Simulation summary

- Cu₂LiSbS₄ (space group I4̄2m, #121): r²SCAN one-dimensional r.m.s. amplitude of vibration of lithium atoms at 0 K 0.093 Å, one-dimensional r.m.s. amplitude of vibration of copper atoms at 0 K 0.055 Å, one-dimensional r.m.s. amplitude of vibration of antimony atoms at 0 K 0.038 Å, one-dimensional r.m.s. amplitude of vibration of sulfur atoms at 0 K 0.054 Å
- TiMn₃O₈ (space group P6₃mc, #186), T = 600 K: r2SCAN+U 50% quantile of the κ_L-weighted phonon frequency distribution for a 100 nm grain size 96 cm^-1, 90% quantile of the κ_L-weighted phonon frequency distribution for a 100 nm grain size 229 cm^-1
- HfZr3S8 (space group R-3m): r2SCAN+rVV10 frequency of the highest phonon mode 349 cm^-1, highest zone-center longitudinal optical phonon frequency 345 cm^-1, ⟨ω_ph⟩ 217 cm^-1, Debye characteristic temperature from the first moment of the phonon spectrum 415 K, largest gap in the vibrational density of states (VDOS) 0 cm^-1, E_ZPE 40.3 meV atom⁻¹
- MgBa₂P₂ (space group Ibam, #72): r2SCAN+rVV10 minimum Mg–P interatomic distance 2.60 Å, minimum Ba–P interatomic distance 3.26 Å
- Cu₃AsSe₃S (space group Cm, #8), CB electrons: r2SCAN with spin–orbit coupling (remark: The undoped crystal's own electrons and holes change the coefficient by 10 μV/K or more up to 10²¹ per cm³ at 300 K, up to 10²¹ at 600 K and up to 10²¹ at 900 K, and the second set's often at heavier doping and lower temperature too. Those values, of which some even have their sign reversed, hang on the overlap, and on giving electrons and holes the same relaxation time. r2SCAN can close a real gap. HSE06 gives these bands no gap) absolute Seebeck coefficient S(T = 600 K) at doping level N = 1e+18 cm⁻³ 40 μV K⁻¹, absolute Seebeck coefficient S(T = 600 K) at doping level N = 1e+19 cm⁻³ 40 μV K⁻¹, absolute Seebeck coefficient S(T = 600 K) at doping level N = 1e+20 cm⁻³ 37 μV K⁻¹, absolute Seebeck coefficient S(T = 600 K) at doping level N = 1e+21 cm⁻³ -4 μV K⁻¹
- PdCs₂I₂Br₄ (space group I4/mmm, #139), T = 300 K: r2SCAN+rVV10 phonon thermal conductivity along the a axis 0.45 W m⁻¹ K⁻¹, κ_L along b 0.45 W m⁻¹ K⁻¹, c-axis phonon thermal conductivity k_ph 0.48 W m⁻¹ K⁻¹
- C₁₃H₁₄Cl₂CoN₂ (space group Imm2, #44): r2SCAN+rVV10 and HSE06 highest LO frequency of the IR-active modes 3451 cm^-1
- In₂Ba₃P₄ (space group C2/c, #15): r2SCAN+rVV10 and r2SCAN Frohlich constant for electrons 1.23, polaron binding energy E_pol (electron) 34 meV, electron polaron effective mass 0.76 mₑ, dimensionless Fröhlich hole–phonon coupling constant 1.06, polaron binding energy for holes 30 meV, polaron mass for holes 0.60 mₑ